* Ba$_{2}$Mn$_{3}$O$_{8}$ (C2/m, #12): r2SCAN+U electrons per atom (filled shells, Ba 5p) 5.8, band centre from the valence band top (filled shells, Ba 5p) -10.75 eV, electrons per atom (filled shells, Mn 3d) 4.8, band centre from the valence band top (filled shells, Mn 3d) -3.81 eV, electrons per atom (filled shells, O 2p) 5.1, band centre from the valence band top (filled shells, O 2p) -2.62 eV
* Ga$_{3}$Al$_{2}$P$_{3}$S$_{3}$ (Pmm2, #25): r²SCAN electrons per atom (filled shells, Ga 4s) 1.0, band centre from the valence band top (filled shells, Ga 4s) -7.25 eV, electrons per atom (filled shells, Ga 4p) 1.8, electrons per atom (filled shells, Al 3p) 1.6, electrons per atom (filled shells, P 3p) 3.8, band centre from the valence band top (filled shells, P 3p) -2.96 eV